[transition-state theory on HSE06-D3(BJ)//r²SCAN+rVV10 with a ωB97M-V cluster correction] hydroxylated α-cristobalite SiO₂(101) (single silanols, 4.9 OH/nm²), reaction In-O-H* + SiCl4 → In-O-SiCl3* + HCl (next cycle's ligand exchange; following O-H* + InMe3 → O-InMe2* + CH4 and then O-InMe2* + H2O → O-InMe(OH)* + CH4 and then O-InMe(OH)* + H2O → O-In(OH)2* + CH4; the grafted In is bonded to one O and one OH of the surface), slab area 1.63 nm² per cell (remark: r2SCAN+rVV10 missed its lab check on barriers; a lower path may exist; other bonds change too; the starting surface has a lower form; this method's largest rise lies between other states): lg(r/s⁻¹) per vacant site for reaction from the gas phase at 100 °C and 1 Torr = 2.5, lg(r/s⁻¹) per vacant site for reaction from the gas phase at 200 °C and 1 Torr = 2.1, lg(r/s⁻¹) per vacant site for reaction from the gas phase at 300 °C and 1 Torr = 1.9, lg(r/s⁻¹) per vacant site for reaction from the gas phase at 400 °C and 1 Torr = 1.8
[transition-state theory on RPBE//r²SCAN+rVV10] fluorinated α-Al₂O₃(0001) with 10.2×10¹⁴ F/cm², ligand transfer F* + Zn(CH3)2 → CH3* + ZnF(CH3), which hands CH3 to a top Al atom (originally bonded to 2 O and 2 F), 1.37 nm^2 surface supercell (remark: r2SCAN+rVV10 missed its lab check on barriers; the products lie above the transition state; the starting site has a lower form): lg(r/s⁻¹) per free surface site at 150 °C, starting from the gas at a pressure of 1 Torr = -4.8, lg(r/s⁻¹) per free surface site at 250 °C, starting from the gas at a pressure of 1 Torr = -3.7, lg(r/s⁻¹) per free surface site at 350 °C, starting from the gas at a pressure of 1 Torr = -3.0
[transition-state theory on r²SCAN+rVV10] β-Si₃N₄(10-10) (NH₂: 4.5 nm⁻², NH: 4.5 nm⁻²), etch step (*N)2SiF2 + HCl(g) → (*N)SiClF2 + *NH (HCl breaking the Si-N back bond; once the site has reacted with 1 HF), supercell cross-section 1.32 nm² (remark: this method missed its lab check on barriers; a higher saddle may lie on the way; the saddle covers only a later part of the step): log10 of the rate of passage through the TS in s⁻¹ per free site from the gas-phase reactant at 1 Torr and 600 °C = -5.1
[transition-state theory on HSE06-D3(BJ)//r²SCAN+rVV10] tetragonal SrTiO₃(001) (clean, TiO₂-terminated), etch step Br2(g) → Br (on 1 O) + Br (on 1 Ti) (Br2 breaking its Br-Br bond), 1.21 nm^2 surface supercell (remark: not checked against measurements; a lower path may exist): lg(r/s⁻¹) per free surface site at 600 °C, starting from the gas at a pressure of 1 Torr = 4.3, log10 of the unimolecular rate constant in s⁻¹ at 25 °C, adsorbed state to transition state = 7.1, log10 of the unimolecular rate constant in s⁻¹ at 250 °C, adsorbed state to transition state = 9.3, log10 of the unimolecular rate constant in s⁻¹ at 600 °C, adsorbed state to transition state = 10.4
[transition-state theory on r²SCAN+rVV10] F-terminated Si(100)-(2×1) (one F per dimer atom), etch step CF3(g) → CF3 (on the site's neighbour Si), with none of the surface's bonds parted (the first reaction of CF3• near the Si-Si back bond of (*Si)2(*SiF)SiF), supercell cross-section 1.18 nm² (remark: this method missed its lab check on barriers; another bond may react more easily; semilocal DFT tends to lower or remove radicals' barriers): log10 of the rate of passage through the TS in s⁻¹ per free site from the gas-phase reactant at 1 Torr and 25 °C = -0.4, log10 of the rate of passage through the TS in s⁻¹ per free site from the gas-phase reactant at 1 Torr and 250 °C = 0.3, log10 of the rate of passage through the TS in s⁻¹ per free site from the gas-phase reactant at 1 Torr and 600 °C = 0.9, common logarithm of the rate coefficient in s⁻¹ for crossing the barrier from the adsorbed state at 25 °C = 6.0, common logarithm of the rate coefficient in s⁻¹ for crossing the barrier from the adsorbed state at 250 °C = 8.4, common logarithm of the rate coefficient in s⁻¹ for crossing the barrier from the adsorbed state at 600 °C = 9.6
[transition-state theory on r²SCAN+rVV10] clean monoclinic ZrO₂(-111) surface, ligand transfer O* + CF4 → O-CF3* + F*, which hands F to a top Zr atom (originally bonded to 6 O), 1.33 nm^2 surface supercell (remark: not checked against measurements): lg(r/s⁻¹) per free surface site at 150 °C, starting from the gas at a pressure of 1 Torr = -18.3, lg(r/s⁻¹) per free surface site at 250 °C, starting from the gas at a pressure of 1 Torr = -14.4, lg(r/s⁻¹) per free surface site at 350 °C, starting from the gas at a pressure of 1 Torr = -11.7, log10 of the unimolecular rate constant in s⁻¹ at 150 °C, adsorbed state to transition state = -11.8, log10 of the unimolecular rate constant in s⁻¹ at 250 °C, adsorbed state to transition state = -7.2, log10 of the unimolecular rate constant in s⁻¹ at 350 °C, adsorbed state to transition state = -4.1
[transition-state theory on RPBE//r²SCAN+rVV10] H-covered Ge(111) with one adatom bound to each topmost Ge, etch step (*Ge)GeF3 + HCl(g) → *GeH + GeClF3(g) (HCl breaking the last Ge-Ge back bond; once the site has reacted with 2 HF), supercell cross-section 1.25 nm² (remark: r2SCAN+rVV10 missed its lab check on barriers): log10 of the rate of passage through the TS in s⁻¹ per free site from the gas-phase reactant at 1 Torr and 25 °C = -20.6, log10 of the rate of passage through the TS in s⁻¹ per free site from the gas-phase reactant at 1 Torr and 250 °C = -10.4, log10 of the rate of passage through the TS in s⁻¹ per free site from the gas-phase reactant at 1 Torr and 600 °C = -4.8
[transition-state theory on r²SCAN+rVV10] fluorinated wurtzite ZnO(10-10), with 11.9 F per nm², ligand transfer F* + SiI4 → I* + SiFI3, which hands I to a top Zn atom (originally bonded to 4 F and 1 O), 1.34 nm² cell (remark: this method missed its lab check on barriers; the surface is metastable, as it has a lower form): lg(r/s⁻¹) per free surface site at 150 °C, starting from the gas at a pressure of 1 Torr = 4.1, lg(r/s⁻¹) per free surface site at 250 °C, starting from the gas at a pressure of 1 Torr = 3.3, lg(r/s⁻¹) per free surface site at 350 °C, starting from the gas at a pressure of 1 Torr = 2.7, log10 of the unimolecular rate constant in s⁻¹ at 150 °C, adsorbed state to transition state = 9.1, log10 of the unimolecular rate constant in s⁻¹ at 250 °C, adsorbed state to transition state = 9.7, log10 of the unimolecular rate constant in s⁻¹ at 350 °C, adsorbed state to transition state = 10.1